Computed values

Within DFT-r2SCAN, a Ga atom (bonded to 4 O; 2.98 Å from the defect) at an O vacancy (charge +2; the missing O was bonded to 1 In, 1 Ga and 1 Zn; nearest metals Zn at 2.1 Å, In at 2.5 Å, Ga at 3.0 Å, Ga at 3.1 Å and Ga at 3.5 Å) in melt-quenched amorphous InGaZnO$_4$ (quench rate 270 K/ps) (remark: not checked against measurements; a learned potential made the glass; without the cell's charged background, about 0.2 eV higher per unit of positive charge; with the core hole its sign may differ) is found to have a Ga 1s binding energy shift without final-state effects, relative to the Ga average in the defect-free film of 0.12 eV and a ΔE$_B$(Ga 1s, initial state) with respect to the same site in the defect-free cell of 0.31 eV.